1. HfO$_8$Ti$_2$V (Cmmm), neutral vacancy on the titanium sublattice, supercell of 24 atoms: r²SCAN (remark: doubtful: the average over energy may be far from the value at the Fermi level itself, and can even change the other way) near-Fermi-level density of states (DOS, window half-width ≈ 0.4 eV) 0.297 states/eV per atom
2. Al$_{10}$MoW (P312), tin dopant on an aluminum site (site 5 of 5), 1/30 substitution: rSCAN near-Fermi-level density of states (DOS, window half-width ≈ 0.4 eV) 0.194 states/eV per atom